Compound; Symmetry; Theory; Result
hexagonal Mg-Ru-Sn compound Mg2RuSn; P63/mmc; DFT-r2SCAN; "plasma frequency ωp 4.54 eV; square root of the mean-square Fermi velocity 5.21 ×10⁵ m/s; figure of merit ρ0λ 13.3 ×10⁻¹⁶ Ω m²; lowest Drude plasma frequency 3.44 eV; maximum plasma frequency 5.00 eV; resistivity–mean free path product along the best axis 12.2 ×10⁻¹⁶ Ω m²"
La3Au2Sn4; C2/m; DFT-r2SCAN; DOS(EF) 0.52 per eV per atom
Y3Au4Ga7; C2/m; DFT-r2SCAN; "CIE L* 83; CIELAB a* (+ red, − green) 1; b* (CIELAB color) 6; CIELAB chroma 6"
tetragonal lanthanum rhodium zinc silicide La2Rh4ZnSi3; P-4m2; DFT-r2SCAN; "imaginary part of the interband dielectric function at 3 eV 13; imaginary part of the interband dielectric function at 5 eV 7.8"
orthorhombic barium gallium titanium selenide Ba2GaTiSe5; Cmc21; r2SCAN+rVV10; hole eff. mass (a direction) 1.8 m0
CaMg4Ag2; P42/mnm; DFT-r2SCAN; "ħω_p (intraband, unscreened) 5.49 eV; lowest of the three principal unscreened plasma energies 5.23 eV; lowest bulk plasmon energy 9.41 eV; quasi-static Q_LSPR (−ε1/ε2) at 633 nm 1.3; solar absorptivity of the opaque material 21 %; T_lum (film thickness 10 nm) 29 %"
triclinic C16H14CuIN2S3; P-1; r2SCAN+rVV10; formation enthalpy 0.01 eV per atom
monoclinic sodium chromium vanadium oxide Na4CrV3O8; C2/m; r2SCAN+U; "density of states effective mass for electrons 1.8 m0; 300 K effective density of conduction-band states NC 6.3e+19 cm⁻³; energy of the next same-spin conduction band above the lowest conduction band 0.43 eV; ΔE from CBM to opposite-spin CBM 0.23 eV; hole effective mass mp* 3.5 m0; effective hole mass for density of states calculations 3.1 m0"
Ca4YAg5; P4/mmm; DFT-r2SCAN; ρλ figure of merit along the worst transport axis 13.5 ×10⁻¹⁶ Ω m²
NpAmO3; Pnma; r2SCAN+U; "Bader partial charge averaged over Np sites 2.37 e; Bader partial charge averaged over Am sites 1.66 e; Bader partial charge averaged over O sites -1.34 e"
trigonal actinium nickel technetium oxide AcNiTcO6; P312; r2SCAN+U; "NN Tc–O separation 1.88 Å; NN Ni–O separation 2.02 Å; NN Ac–O separation 2.52 Å"
trigonal mercury cadmium sulfide HgCdS2; P3m1; r2SCAN+rVV10; "shear modulus μ 14.5 GPa; modulus of elasticity 40.3 GPa; Poisson ratio 0.39; ρ 6.18 g/cm³; incompressibility K 62.2 GPa; universal anisotropy index A^U 0.26"
orthorhombic Mn-Fe compound Mn3Fe5; Cmmm; DFT-r2SCAN; DOS(EF) 0.63 per eV per atom
monoclinic C6H10N2Na2O10S2Zn; P21/c; r2SCAN+rVV10; average Bader volume of S 5.0 Å³
monoclinic V-W-Al compound V2W6Al; C2/m; DFT-r2SCAN; "Bader partial charge averaged over V sites 0.78 e; Bader partial charge averaged over W sites -0.46 e; Bader partial charge averaged over Al sites 1.21 e"
monoclinic cesium cerium plutonium telluride Cs3CePu2Te6; C2/m; r2SCAN+rVV10; "Pu 5f electron count per atom (filled states) 5.3; VBM-referenced center of mass of the occupied Pu 5f partial DOS -1.05 eV; Te 5s electron count per atom (filled states) 1.7; VBM-referenced center of mass of the occupied Te 5s partial DOS -10.60 eV; Te 5p electron count per atom (filled states) 4.7; VBM-referenced center of mass of the occupied Te 5p partial DOS -2.07 eV"
CaPu2Te4; I-42d; r2SCAN+rVV10; "average Bader volume of Ca 14.6 Å³; average Bader volume of Pu 22.6 Å³; average Bader volume of Te 37.8 Å³"
monoclinic strontium ruthenium iridium oxide Sr6RuIr2O12; C2/m; DFT-HSE06; calculated energy gap for one spin direction 1.26 eV
Hf2Ni6Ga; P-3m1; DFT-r2SCAN; atomic volume 13.1 Å³/atom
Sr3AlBi3; Cmce; r2SCAN+rVV10; "average Bader volume of Sr 22.3 Å³; average Bader volume of Al 12.6 Å³; average Bader volume of Bi 57.1 Å³"
orthorhombic copper iron aluminum oxide CuFeAlO4; C2221; r2SCAN+U; calculated band-gap energy 1.15 eV
Ca4BiTe2I; I4/mmm; r2SCAN+rVV10; formation enthalpy -1.64 eV per atom
monoclinic CsGeI2Br; Cm; r2SCAN+rVV10; effective mass of electrons 0.22 m0
Ti4InSiN2; P-6m2; DFT-r2SCAN; "NN Ti–N separation 2.07 Å; NN Ti–Si separation 2.65 Å; NN Ti–In separation 2.97 Å"